Calculated properties

Within rev-vdW-DF2, the reaction Ru(dmbd)(CO)3* → Ru(CH3C(CH2)C(CH2)CH2)(CO)3* + H* on Ru(10-15) precovered with 5.9 CO per nm² (1.69 nm² cell, dmbd: 2,3-dimethylbutadiene) is found to have a d(C–H) at the transition state for the bond being cleaved of 1.49 Å, an abs(ν_imag) at the TS, rigid slab of 884 1/cm, a net Bader charge of the adsorbate at the transition state of -0.91 e and a zero-point energy contribution to the forward activation barrier of -0.14 eV.
Within r²SCAN+rVV10//rev-vdW-DF2, CH₃CH₂CH₃ on the Al-terminated (100) surface of NiAl (remark: the same calculation in rev-vdW-DF2 missed its lab check) is found to have a surface binding energy of the adsorbate, Eb (negative if bound) of -0.28 eV and an E_f (vs. CH₄(g), H₂(g)) of 1.23 eV.
Within HSE, the point defect Ge_Zn in zinc-blende ZnS (F4̄3m) (total spin moment of 1 μB in the +1 charge state and 0 μB in the 0 charge state) (remark: such barriers missed their lab check, and real ones can be far lower) is found to have a ΔEb for e⁻ capture (Marcus), initial charge state +1 of 0.44 eV, a classical barrier for hole capture at charge state 0 (configuration-coordinate diagram) of 0.73 eV and a hole capture barrier from Marcus theory (initial charge state 0) of 0.45 eV.
Within r²SCAN with a full core hole, an O atom (neighbours Ga at 1.91 Å (which has 4 O), Zn at 1.98 Å (4 O), Zn at 2.12 Å (4 O), Zn at 2.13 Å (5 O); 2.46 Å from the defect) at an O vacancy (charge +2; the missing O was bonded to 1 In, 1 Ga and 2 Zn; nearest metals Zn at 1.5 Å, Ga at 2.3 Å, In at 2.4 Å, Ga at 3.2 Å and Zn at 3.3 Å) in amorphous InGaZnO4 of low density (5.53 g/cm³) (remark: such values missed their lab check; a learned potential made the glass) is found to have a shift in the O K-edge absorption threshold with respect to the same atom without the defect of -0.19 eV and a defect-induced shift of the same atom's O K-edge absorption centroid of -0.66 eV.
Within ωB97M-V/C-PCM//B3LYP-D4, acid hydrolysis of the Ti–N bond by aqueous H₃O⁺ in the TiF₃-NH₂ cluster model of an oxidized titanium nitride surface (3 extra explicit H2O, [etchant] = 1 M, hydrolysis pathway) (remark: this method missed its lab check; includes the metal's uptake of water; the metal may hold too few waters) is found to have a relative Gibbs energy of the pre-reactive complex (25 °C, separated reactants as zero) of -102.7 kJ mol⁻¹, a transition-state Gibbs energy with respect to the separated reactants (Ti–N scission, 25 °C) of -35.6 kJ mol⁻¹ and a Gibbs free energy of the product complex relative to the separated reactants at 25 °C of -138.5 kJ mol⁻¹.
The point defect Cr_Zr in baddeleyite (zirconium dioxide) (charge -2, spin 2, about C1 symmetry, nucleus: Zr with 7 O at 2.05 to 2.32 Å, 3.52 Å from the atom with the most spin) was studied in DD-PBE0 on HSE06 geometries (remark: not checked against measurements), where its ⁹¹Zr quadrupole coupling constant CQ equals 23.4 MHz.
Within rev-vdW-DF2, the reaction Pt(CH3)2(cod)* + O* → Pt(CH2)(CH3)(cod)* + OH* on Pt(111) (cod: 1,5-cyclooctadiene) (remark: this method missed its lab check; a lower path, on which other bonds change too, may exist; a much lower path may exist) is found to have a ΔE‡ from the separately adsorbed reactants of 1.57 eV.
W_Hf–Sr_Hf in m-hafnia (charge +1, spin 1/2, about C1 symmetry, nucleus: O with 2 Hf at 2.03 to 2.08 Å, 1 O at 2.07 Å and 1 Sr at 2.37 Å, with the most spin) was studied in HSE (remark: this charge is never the stable one), where its PAW-sphere p spin population of the atom equals 0.456 electrons.
Within r²SCAN, an O atom (bonded to 2 In and 1 Zn; 2.88 Å from the defect) at interstitial H (charge -1; as H on metal; nearest metals Zn at 1.6 Å, In at 1.9 Å, In at 2.3 Å, Zn at 3.0 Å and Zn at 3.5 Å) in amorphous In-Ga-Zn oxide (In:Ga:Zn = 3:1:1) (remark: not checked against measurements; a learned potential made the glass; usually not the lowest form at this charge; without the cell's charged background, about 0.2 eV higher per unit of positive charge; with the core hole its sign may differ) is found to have a ΔEB(O 1s, initial state) with respect to the pristine-film O average of -0.30 eV and an initial-state ΔBE(O 1s) vs. the same atom without the defect of -0.18 eV.
Within rev-vdW-DF2, the reaction Hacac* → acac* + H* on Ni/Si-terminated NiSi(010) (axes b < a < c) (Hacac: acetylacetone (enol), acac: acetylacetonate) (remark: this method missed its lab check) is found to have a forward barrier Ea,fwd, referenced to the adsorbed reactant of 0.32 eV and a transition-state level on the energy profile, with the gas-phase reactant as zero of -1.94 eV.
Within ωB97M-V/C-PCM//B3LYP-D4, Si-O bond breaking by H2O in the water-solvated Si(OSiH₃)(OH)₂-OSiH₃ cluster model of SiO₂ (1 additional explicit water molecule(s), neat water, associative pathway) (remark: this method missed its lab check) is found to have a maximum Gibbs energy rise from the reactants or any minimum to a later transition state at 25 °C of 113.0 kJ mol⁻¹ and a log10 of the Eyring rate constant per bond (s⁻¹) in pure water at 25 °C of -7.0.
P on Si's site next to Sc on Si's site in 4H-SiC (P63mc) (4H polytype, charge +1, spin 1/2, on the quasi-cubic site of Si and the quasi-cubic site of Si, about C1 symmetry, nucleus: Sc with 5 C at 2.09 to 2.93 Å, part of the defect, 2.15 Å from the atom with the most spin) was studied in r²SCAN on HSE06 geometries, where its spin density integrated over the atom's Voronoi cell equals 0.106 electrons.